Computed values

Q: What does MACE-MPA-0+D3(BJ) (machine-learned potential) give for Ta4Ir5As5 (I-4)?
A: The bulk modulus is 196 GPa.